At the r²SCAN level, the C_i^{0} defect in Pd3Ni5Ge4 in No. 6 (24-atom host supercell, chemical potentials taken from the elemental phases) shows a formation energy of 2.25 eV.
At the HSE06+D3(BJ) level, Al3GaS4I4 in Cm shows a bulk modulus of 22 GPa.
According to vdW-DF-cx, a V3AgS6(11-20) slab in No. 148 (t_film = 10.9 Å) has a work function of 5.62 eV.
According to PET-MAD-S 1.6+D3(BJ) (machine-learned potential), Cd3HgS2Te2 in No. 156 has a shear modulus (Hill average) of 13.80 GPa, a Young's modulus (Hill average) of 37.84 GPa, an elastic constant C11 of 68.76 GPa, an elastic constant C12 of 40.37 GPa, an elastic constant C13 of 35.72 GPa and an elastic constant C33 of 79.64 GPa.